Computed values

With r²SCAN, we obtain for MnTi2O4 [Pnnm, #58] a shear modulus G of 56 GPa and an elastic modulus of 151 GPa.
With r²SCAN, we obtain for Li3ScO3 [P-31m, #162] a shear modulus G of 78 GPa and an elastic modulus of 189 GPa.